Calculated properties

crystal, system, functional, remark, result
twin boundary on (426̄1) in WC-type MoP, -, r2SCAN, not checked against measurements, separation work 3.20 J/m^2
Σ3 (111)[1-10] symmetric tilt grain boundary in bcc Mo, -, r2SCAN, not checked against measurements, separation work 4.41 J/m^2
Σ21 (4-21)[11-2] symmetric tilt grain boundary in diamond-cubic C, -, HSE06, not checked against measurements, separation work 6.42 J/m^2
Σ7 (321)[-111] symmetric tilt grain boundary in rock-salt TaC, -, r2SCAN, not checked against measurements, separation work 3.94 J/m^2
MnP-type NiSi(010)/7 H atoms per nm²/MnP-type NiSi(010) junction, "bottom-to-top order, close-packed directions parallel", RPBE, the same calculation in r2SCAN missed its lab check; an idealized interface; the parted faces rebuild; a lower structure may exist, work of separation W_sep at the weakest plane 2.06 J/m^2
Σ27 (552)[1-10] symmetric tilt grain boundary in fcc Cu, -, PBEsol, not checked against measurements, separation work 2.80 J/m^2
(305)[010] symmetric tilt grain boundary in MoSi₂ with the C11b structure, -, r2SCAN, not checked against measurements; a lower structure may exist, separation work 3.29 J/m^2
the Σ99 (771)[1-10] symmetric tilt grain boundary in diamond-cubic Si, -, PBEsol, not checked against measurements; a lower structure may exist; may depend on the cell's size, separation work 2.88 J/m^2
Σ5 (310)[001] symmetric tilt grain boundary in L12 Al3Sc, -, PBEsol, not checked against measurements, separation work 2.48 J/m^2
C-intercalated hcp Ru(101̄0) / hcp Ru(101̄0) junction at 6.9 C atoms per nm², "bottom-to-top order, close-packed directions parallel", RPBE, the same calculation in r2SCAN missed its lab check; an idealized interface, work of separation W_sep at the weakest plane 4.21 J/m^2
Σ25[112̄](534) STGB in BCC W, -, RPBE, not checked against measurements, separation work 4.57 J/m^2
(103) twin interface in TiSi₂ (C54 structure), cell setting with a < b < c, PBEsol, not checked against measurements, separation work 3.84 J/m^2
Σ5 (310)[001] symmetric tilt grain boundary in rock-salt ZrN, -, PBEsol, not checked against measurements, separation work 2.12 J/m^2
the Σ3 (55-7)/(-1-13)[1-10] asymmetric tilt grain boundary in fcc Au, -, PBEsol, not checked against measurements; a lower structure may exist; may depend on the cell's size, separation work 1.85 J/m^2
Σ25[001](710) STGB in BCC Fe, -, PBEsol, not checked against measurements, separation work 4.91 J/m^2
Σ5 (210)[001] symmetric tilt grain boundary in CsCl-type RuAl, -, r2SCAN, not checked against measurements, separation work 3.83 J/m^2
C54 TiSi2(001) / 7.7 F atoms per nm² / bcc Mo(110) junction, "stacking order from bottom to top, 4:11 coincidence of surface cells, maximum strain 2%, 13° twist between close-packed rows of successive crystals, axes chosen so that a < b < c", PBEsol, the same calculation in r2SCAN missed its lab check; an idealized interface; the parted faces rebuild; a lower structure may exist, work of separation W_sep at the weakest plane 1.70 J/m^2
Σ29(730) symmetric tilt grain boundary about the [001] axis in fcc Rh, -, PBEsol, not checked against measurements, separation work 4.29 J/m^2
junction of two fcc Ir(111) electrodes with 3.5 F atoms per nm² between them, "bottom-to-top order, close-packed directions parallel, both leads aligned", RPBE, the same calculation in r2SCAN missed its lab check; an idealized interface, work of separation W_sep at the weakest plane 2.86 J/m^2
the Σ9 (221)[1-10] symmetric tilt grain boundary in fcc Ag, -, PBEsol, not checked against measurements, separation work 1.69 J/m^2
hcp Ru(0001) / 7.3 O atoms per nm² / CsCl-type NiAl(110) junction, "bottom → top, 13:7 surface cells, ε_max = 1.1%, close-packed rows ∥", r2SCAN, this method missed its lab check; an idealized interface; the parted faces rebuild; a lower structure may exist, work of separation W_sep at the weakest plane 2.75 J/m^2
(112) twin boundary in monoclinic HfO₂, -, HSE06, not checked against measurements; a lower structure may exist, separation work 2.01 J/m^2
Σ25 (710)[001] symmetric tilt grain boundary in β-Sn, -, PBEsol, not checked against measurements; a lower structure may exist; the cut leaves faces that lie above the crystal's plain ones; may depend on the cell's size; the boundary is a wide layer, separation work 0.92 J/m^2
Σ57 (227)[1-10] symmetric tilt grain boundary in CsCl-type IrAl, -, PBEsol, not checked against measurements, separation work 3.99 J/m^2
asymmetric Σ3 [11̄0] tilt boundary in NaCl-type TiN with (111̄) of one grain facing (1̄1̄5) of the other, -, RPBE, not checked against measurements; a lower structure may exist, separation work 1.93 J/m^2
Σ9 (111)/(-1-15)[1-10] asymmetric tilt grain boundary in rock-salt MgO, -, r2SCAN, not checked against measurements, separation work 1.77 J/m^2
the (10-13)[1-210] symmetric tilt grain boundary in hcp Hf, -, RPBE, not checked against measurements, separation work 3.19 J/m^2
Σ49 (9-14)[11-2] symmetric tilt grain boundary in fcc Al, -, PBEsol, not checked against measurements, separation work 1.77 J/m^2
Σ29 (520)[001] symmetric tilt grain boundary in fluorite NiSi2, -, RPBE, not checked against measurements; a lower structure may exist; may depend on the cell's size, separation work 1.52 J/m^2
the Si-terminated fluorite CoSi2(111) / 8.2 Cl atoms per nm² / Si-terminated fluorite CoSi2(111) junction, "listed from the bottom up, close-packed rows parallel, the two leads aligned", r2SCAN, this method missed its lab check; an idealized interface; a small or negative work is unsure; a lower structure may exist, work of separation W_sep at the weakest plane 0.08 J/m^2
Σ37 (750)[001] symmetric tilt grain boundary in bcc Ta, -, PBEsol, not checked against measurements, separation work 4.31 J/m^2
(101̄4) symmetric tilt boundary about the [12̄10] axis in hexagonal close-packed Ti, -, PBEsol, not checked against measurements; the work of separation may be too high; may not be converged; may depend on the cell's size, separation work 3.94 J/m^2